First-principles data

According to r²SCAN, La2NiZn3Ge4 (space group P-4m2) has an average volume per atom of 19.0 Å^3/atom.
At the r²SCAN level, Ba2Mg5In3 (space group P-4m2, No. 115) shows a g(EF) of 0.52 per eV per atom.